Computed values

Compound & Symmetry & Theory & Result \\
\hline
Sn$_{3}$As$_{2}$P & I4/mmm & r²SCAN & ħω_p 8.56 eV; Fermi velocity v$_{F}$ (rms) 14.3 ×10⁵ m/s; ρ$_{0λ}$ product 9.72 ×10⁻¹⁶ Ω m²; lowest Drude plasma frequency 8.40 eV; max. plasma freq. 8.63 eV; resistivity scaling figure of merit ρλ for the best axis 9.46 ×10⁻¹⁶ Ω m² \\
C$_{15}$H$_{19}$NO$_{5}$ & P$\bar{1}$ & r²SCAN+rVV10 shifted to the HSE06 gap & long-wavelength refractive index 1.70; ε$_{∞}$ 2.88; real part of the complex refractive index at 589 nm 1.73; birefringence in the long-wavelength limit 0.258; birefringence at a wavelength of 589 nm 0.303; Abbe number (ν$_{d}$) 23 \\
C$_{24}$H$_{20}$Cl$_{2}$O$_{2}$ & P$\bar{1}$ & r²SCAN+rVV10 & effective hole mass along a direction 8° from the a axis 3.0 m_0; effective hole mass 14° away from the [011] direction 8.4 m_0; effective hole mass 14° away from the [11$\bar{1}$] direction 21 m_0 \\
LaNb$_{2}$O$_{6}$Cl & Pnma & r²SCAN & electron occupation of the 5d subshell per lanthanum atom 1.1; DOS-weighted average of E − E$_{VBM}$ over occupied La 5d states -2.36 eV; electron occupation of the 4f subshell per lanthanum atom 0.2; DOS-weighted average of E − E$_{VBM}$ over occupied La 4f states -1.51 eV; electron occupation of the 4d subshell per niobium atom 2.5; DOS-weighted average of E − E$_{VBM}$ over occupied Nb 4d states -3.47 eV \\
YPt$_{2}$Si$_{2}$ & P4/nmm & r²SCAN & L* 71; CIELAB a* 0.00; b* 6; CIE 1976 a,b chroma 6 \\
Ca$_{3}$Cu$_{2}$O$_{4}$Cl$_{2}$ & I4/mmm & r²SCAN+U & mean Bader effective charge Q$_{B}$ of Ca 1.59 e; mean Bader effective charge Q$_{B}$ of Cu 1.06 e; mean Bader effective charge Q$_{B}$ of O -1.32 e; mean Bader effective charge Q$_{B}$ of Cl -0.82 e \\
Ti3Rh2Zn & P4/mmm & r²SCAN & ħω_p 4.50 eV; Fermi velocity v$_{F}$ (rms) 3.50 ×10⁵ m/s; ρ$_{0λ}$ product 8.97 ×10⁻¹⁶ Ω m²; lowest Drude plasma frequency 3.21 eV; max. plasma freq. 5.02 eV; resistivity scaling figure of merit ρλ for the best axis 7.19 ×10⁻¹⁶ Ω m² \\
Ba6AsP2 & C2/m & r²SCAN+rVV10 & d ln μ/d ln V of the magnetic moment μ -0.83; bulk modulus (K) 12.1 GPa \\
Rb2PaW3O12 & R-3m & r²SCAN & reflectivity at 450 nm 17 %; reflectivity at 550 nm 13 %; reflectivity at 633 nm 12 %; reflectivity at 650 nm 11 % \\
SrEuTl2 & P4/mmm & r²SCAN & volume 32.3 Å3/atom \\
Sr$_{2}$Au$_{4}$In$_{2}$Ga & I4/mmm & r²SCAN & L* 83; CIELAB a* 5; b* 5; CIE 1976 a,b chroma 7 \\
TiAg$_{4}$Zn$_{5}$ & P4/mmm & r²SCAN & ρλ along the worst axis 13.7 ×10⁻¹⁶ Ω m²; transport spin polarisation -7 % \\
YPtSn3 & Cmmm & r²SCAN & optical absorption per unit volume of a small spherical particle in water between 400 and 700 nm 14 μm²/μm³; optical absorption per unit volume of a small spherical particle in water between 700 and 1350 nm 4.3 μm²/μm³ \\
Zr$_{3}$Ru$_{2}$ & P4/mmm & r²SCAN & bulk modulus 157 GPa \\
Ba$_{2}$Mg$_{7}$F$_{18}$ & P$\bar{1}$ & r²SCAN & energy offset between the first and second valence bands 0.00 eV \\
RhAgZn2 & P4/mmm & r²SCAN & volume 14.2 Å3/atom \\